According to r2SCAN+rVV10 on r2SCAN geometries, decohesion at a (001) layer of sulfur atoms substituting for silicon in tetragonal moly disilicide (space group I4/mmm) (C11b, S areal density 2.44 atoms/nm², i.e. 1 per 4 primitive cells of the cleavage plane, no net charge, cleavage between layers separated by 1.33 Å, symmetric Si termination) (remark: not checked against measurements) has a change in the work of rigid separation from the pure host value, per sulfur atom of -2.45 eV, a critical stress σ_c for rigid cleavage, estimated at the r²SCAN peak-stress opening of 31.1 GPa and a relative change in cohesive strength vs. the pure crystal (estimated at the r2SCAN peak-stress separation) of -14.3 %.
According to r²SCAN, decohesion at a (111) layer of sulfur atoms substituting for copper in cubic copper (space group Fm3̄m) (Γ_S = 6.03 nm⁻² (1 per 3 primitive 2D cells), cell charge q = 0, cleaved between atomic planes spaced by 2.06 Å) (remark: not checked against measurements) has a change in the work of rigid separation from the pure host value, per sulfur atom of -1.46 eV, a peak tensile stress in unrelaxed cleavage of 11.8 GPa and a relative change in maximum cleavage stress compared with the pristine crystal of -46.4 %.